Calculations on the (010) surface of As2Se3 in P21/c with r2SCAN+rVV10 yield a γ_surf of 0.18 J m-2. Calculations on orthoferrite FeTmO3 with r2SCAN meta-GGA (remark: 4f moments left out) yield a magnetic moment per atom of 0.00 Bohr magnetons per atom. With HSE06 hybrid DFT, we obtain for BeCd4Se5 in I-4, no. 82 a formation energy per atom of -0.77 eV/atom. With r2SCAN+D4, we obtain for TiAsTe in Immm, no. 71 a shear modulus of 72 GPa and a Young modulus of 172 GPa. Calculations on BeMgSi2P4 in I-4, no. 82 with Boltzmann equation in r2SCAN+rVV10 yield a coherence fraction κC/(κP + κC) at room temperature from r2SCAN BTE calculations of 0.24 %, a κL anisotropy (max/min) at room temperature from the r²SCAN phonon BTE of 1.01, a minimum principal component of κph(300 K) from the BTE at the r²SCAN level of 36.31 W/m-K, a mean fractional phonon linewidth at room temperature from r²SCAN Boltzmann transport calculations of 0.41 % and a Tr(κL)/3 at room temperature from DFT (r2SCAN) and the Boltzmann transport equation of 36.47 W/m-K. Calculations on chalcopyrite InLiSe2 with derived from AMSET without the carriers' screening of phonons (r2SCAN's bands fitted to HSE06's, with spin-orbit coupling), and from the phonons' Boltzmann equation (r2SCAN+rVV10) yield an n-type zT_max at 600 K with κ_lat extrapolated from 300 K of 0.060. Calculations on RhFeCa3O6 in R-3c, no. 167 (gap: G0W0, wavelength: 193, period: 100, width: 30, height: 200) with r2SCAN with the gap of VASP's G0W0@r2SCAN, with independent particles yield an index of refraction of the film at 193 nm of 2.88 and a film extinction coefficient at 193 nm of 0.98. Calculations on CdAg2GeSe4 in Pna21, no. 33 with G0W0@r2SCAN, with spin-orbit coupling where it matters, averaged at 300 K, over all directions yield a mean G₀W₀ electron effective mass of 0.115 m_e.